{"formula": "In-Ga-Zn oxide (amorphous, 1:1:2 metal atomic ratio)", "case": "In atom (neighbours O at 2.11, 2.12, 2.14, 2.18, 2.19 and 2.30 Å; nearest metal In at 3.08 Å), defect-free, quenched sample 7", "xc": "HSE06 ΔSCF on r2SCAN geometries", "remark": "not checked against measurements; a learned potential made the glass", "E_B(In 3d) − ⟨E_B(In 3d, defect-free film)⟩ [eV]": -0.48}
{"formula": "In-Ga-Zn oxide (amorphous, 4:1:1 metal atomic ratio)", "case": "In atom (neighbours O at 2.09, 2.09, 2.13, 2.15, 2.29 and 2.48 Å; nearest metal Zn at 2.98 Å; 3.23 Å from the defect) at interstitial H (charge +1; as a hydroxyl; nearest metals In at 2.7 Å, Zn at 2.7 Å, Zn at 2.8 Å, In at 2.8 Å and In at 2.9 Å)", "xc": "HSE06 ΔSCF on r2SCAN geometries", "remark": "not checked against measurements; a learned potential made the glass; without the cell's charged background, about 0.2 eV higher per unit of positive charge", "E_B(In 3d) − ⟨E_B(In 3d, defect-free film)⟩ [eV]": -0.02}
{"formula": "amorphous In-Zn-O with In:Zn = 5:1", "case": "metal with a share of the trapped electrons at interstitial H (charge -1; with two electrons trapped on metals)", "xc": "HSE06 ΔSCF on r2SCAN geometries", "remark": "not checked against measurements; a learned potential made the glass; without the cell's charged background, about 0.2 eV higher per unit of positive charge; most sites may ionize in a larger cell; some sites aren't minima in HSE06; most sites include a lasting rearrangement of the glass; most sites are probably less stable than at charge +1", "In 3d binding energy minus its mean value in the defect-free film (averaged over 44 In sites) [eV]": -0.42, "In 3d binding energy minus its mean value in the defect-free film (minimum over 44 In sites) [eV]": -0.87, "In 3d chemical shift with respect to the average In 3d binding energy in the defect-free film, highest of 44 sites where that atom is indium [eV]": 0.03, "mean In 3d core-level binding-energy shift over the 13 sites bonded to 3 O (relative to the In mean in the defect-free film) [eV]": -0.35, "mean In 3d core-level binding-energy shift over the 17 sites bonded to 4 O (relative to the In mean in the defect-free film) [eV]": -0.44, "mean In 3d core-level binding-energy shift over the 14 sites bonded to 5 O (relative to the In mean in the defect-free film) [eV]": -0.46}
{"formula": "baddeleyite-type hafnium(IV) oxide", "case": "In_Hf–Si_Hf pair, charge -1, atom: In with 7 O at 2.08 to 2.39 Å, part of the defect", "xc": "PBEsol ΔSCF on r2SCAN geometries", "remark": "such values missed their lab check, which had only other elements", "In 3d core-level shift with respect to In_Hf in the -1 charge state [eV]": 0.34}
{"formula": "amorphous In-Ga-Zn oxide (In:Ga:Zn = 2:1:2)", "case": "In atom (neighbours O at 2.10, 2.15, 2.17, 2.20, 2.23 and 2.24 Å; nearest metal Zn at 3.04 Å), defect-free, quenched sample 5", "xc": "r2SCAN ΔSCF", "remark": "not checked against measurements; a learned potential made the glass", "E_B(In 3d) − ⟨E_B(In 3d, defect-free film)⟩ [eV]": -0.15}
{"formula": "In-Ga-Zn oxide (amorphous, 2:3:1 metal atomic ratio)", "case": "In atom (neighbours O at 2.04, 2.13, 2.18, 2.20, 2.33 and 2.63 Å; nearest metal Ga at 3.21 Å), defect-free, quenched sample 4", "xc": "LAK ΔSCF on r2SCAN geometries", "remark": "not checked against measurements; a learned potential made the glass", "E_B(In 3d) − ⟨E_B(In 3d, defect-free film)⟩ [eV]": 0.11}
{"formula": "a-HfO2-coated a-InGa3Zn2O8", "case": "In atom (bonded to 6 O at 2.09 to 2.38 Å; 2.3 Å from the defect's centre; 2.8 Å into the amorphous InGa3Zn2O8 from the interface) at interstitial H (charge +1; 0.9 Å into the amorphous InGa3Zn2O8 from the interface) in a stack", "xc": "HSE06 ΔSCF", "remark": "atoms' shifts narrowly missed their lab check; one small model of the interface", "E_B − ⟨E_B⟩ for In 3d (average taken inside the amorphous InGa3Zn2O8 without the defect) [eV]": 0.64}
{"formula": "β-gallium sesquioxide", "sg": "C2/m", "case": "Hf_Ga–In_Ga pair, charge +1, on the Ga site with 6 O at 1.94 to 2.07 Å, atom: In with 6 O at 2.06 to 2.23 Å, part of the defect", "xc": "r2SCAN ΔSCF", "remark": "such values missed their lab check, which had only other elements", "In 3d core-level shift with respect to In_Ga in the 0 charge state [eV]": 0.43, "initial-state In 3d binding-energy shift with respect to the In_Ga defect with charge 0 [eV]": 0.44, "final-state relaxation contribution to the In 3d BE shift (reference: In on the Ga sublattice at charge 0) [eV]": -0.01}
{"formula": "amorphous In-Ga-O with In:Ga = 1:1", "case": "In atom (neighbours O at 2.02, 2.08, 2.23 and 2.24 Å; H at 1.79 Å; nearest metal Ga at 2.89 Å; 1.79 Å from the defect) at an O vacancy holding two H (charge +2; as one H on metal and a hydroxyl; the missing O was bonded to 3 In and 1 Ga; nearest metals In at 2.0 Å, In at 2.2 Å, Ga at 2.4 Å, In at 2.8 Å and In at 3.8 Å)", "xc": "HSE06 ΔSCF on r2SCAN geometries", "remark": "not checked against measurements; a learned potential made the glass; without the cell's charged background, about 0.2 eV higher per unit of positive charge", "E_B(In 3d) − ⟨E_B(In 3d, defect-free film)⟩ [eV]": 0.27}
{"formula": "amorphous In-Zn-O with In:Zn = 1:3", "case": "In atom (neighbours O at 2.05, 2.13, 2.22, 2.23, 2.28 and 2.44 Å; nearest metal In at 3.20 Å; 2.62 Å from the defect) at interstitial H (charge +1; as a hydroxyl; nearest metals Zn at 2.4 Å, In at 2.5 Å, Zn at 2.5 Å, In at 2.6 Å and Zn at 3.0 Å)", "xc": "r2SCAN ΔSCF", "remark": "not checked against measurements; a learned potential made the glass; without the cell's charged background, about 0.2 eV higher per unit of positive charge", "E_B(In 3d) − ⟨E_B(In 3d, defect-free film)⟩ [eV]": 0.36}
{"formula": "amorphous SiO2 on amorphous InGaZnO4", "case": "In atom (bonded to 5 O at 2.01 to 2.33 Å; 4.0 Å from the defect's centre; 0.7 Å into the amorphous SiO2 from the interface) at an O vacancy with added N (charge +5; 2.1 Å into the amorphous InGaZnO4 from the interface) in a stack", "xc": "HSE06 ΔSCF", "remark": "atoms' shifts narrowly missed their lab check; one small model of the interface; includes a wider rearrangement of the stack; an unsure alignment; atoms move off their sites; the passivant doesn't stay bonded at the defect; includes this model's interface dipole", "E_B − ⟨E_B⟩ for In 3d (average taken inside the amorphous InGaZnO4 without the defect) [eV]": 2.57}
{"formula": "amorphous In-Ga-O with In:Ga = 2:1", "case": "In atom (with a share of the trapped electrons; neighbours O at 2.19, 2.22, 2.28 and 2.42 Å; nearest metal Ga at 2.94 Å; 1.74 Å from the defect) at an O vacancy (charge 0; the missing O was bonded to 3 In; nearest metals In at 1.7 Å, In at 2.0 Å, In at 2.2 Å, In at 3.2 Å and In at 3.3 Å)", "xc": "r2SCAN ΔSCF", "remark": "not checked against measurements; a learned potential made the glass", "E_B(In 3d) − ⟨E_B(In 3d, defect-free film)⟩ [eV]": -0.11}
{"formula": "In-Ga-Zn oxide (amorphous, 5:1:3 metal atomic ratio)", "case": "In atom (with a share of the trapped electrons; neighbours O at 2.09, 2.09, 2.29 and 2.30 Å; nearest metal In at 2.84 Å; 2.01 Å from the defect) at an O vacancy holding one H (charge -1; as H on metal; the missing O was bonded to 2 In and 2 Zn; nearest metals In at 1.6 Å, In at 2.0 Å, Zn at 2.1 Å, Zn at 3.2 Å and Zn at 3.5 Å)", "xc": "r2SCAN ΔSCF", "remark": "not checked against measurements; a learned potential made the glass; metals trap two of the electrons, and in HSE06 such forms are almost never as stable as charge +1; without the cell's charged background, about 0.2 eV higher per unit of positive charge", "E_B(In 3d) − ⟨E_B(In 3d, defect-free film)⟩ [eV]": -0.52}
{"formula": "amorphous In-Zn-O with In:Zn = 2:1", "case": "In atom (neighbours O at 2.07, 2.12, 2.15 and 2.18 Å; H at 1.84 Å; nearest metal Zn at 3.23 Å; 1.84 Å from the defect) at an O vacancy holding two H (charge 0; as two H on metals; the missing O was bonded to 3 In and 1 Zn; nearest metals In at 2.0 Å, In at 2.1 Å, In at 2.4 Å, Zn at 2.7 Å and In at 3.3 Å)", "xc": "HSE06 ΔSCF on r2SCAN geometries", "remark": "not checked against measurements; a learned potential made the glass", "E_B(In 3d) − ⟨E_B(In 3d, defect-free film)⟩ [eV]": 0.09}
{"formula": "a-HfO2-coated a-In3GaZn2O8", "case": "In atom (bonded to 5 O at 2.09 to 2.25 Å; 2.4 Å from the defect's centre; 0.5 Å into the amorphous In3GaZn2O8 from the interface) at an O vacancy with added 2 H (charge +4; 2.1 Å into the amorphous In3GaZn2O8 from the interface) in a stack", "xc": "PBEsol ΔSCF on HSE06 geometries", "remark": "atoms' shifts narrowly missed their lab check; one small model of the interface; includes a wider rearrangement of the stack; the passivant doesn't stay bonded at the defect; a final state kept from drawing electrons into an empty level", "E_B − ⟨E_B⟩ for In 3d (average taken inside the amorphous In3GaZn2O8 without the defect) [eV]": 1.25, "initial-state component of the In 3d binding-energy shift, referenced to the average peak position inside the pristine a-In3GaZn2O8 [eV]": 1.29, "final-state relaxation component of the indium 3d photoemission shift from the average line inside the amorphous In3GaZn2O8 before the defect is introduced [eV]": -0.04}
{"formula": "amorphous In-Ga-Zn oxide (In:Ga:Zn = 2:1:3)", "case": "nearest metal to an H on metal at an O vacancy holding two H (charge 0)", "xc": "HSE06 ΔSCF on r2SCAN geometries", "remark": "not checked against measurements; a learned potential made the glass", "In 3d binding energy minus its mean value in the defect-free film (averaged over 7 In sites) [eV]": 0.00, "In 3d binding energy minus its mean value in the defect-free film (minimum over 7 In sites) [eV]": -0.34, "In 3d chemical shift with respect to the average In 3d binding energy in the defect-free film, highest of 7 sites where that atom is indium [eV]": 0.27, "1σ width of the In 3d core-level shift (CLS) distribution for the 7 sites where that species is In [eV]": 0.19, "mean core-level binding-energy shift ΔE_B of In 3d (3 sites bonded to 4 O and 1 H, zero at the In average of the defect-free film) [eV]": 0.08, "mean core-level binding-energy shift ΔE_B of In 3d (4 sites bonded to 5 O and 1 H, zero at the In average of the defect-free film) [eV]": -0.07}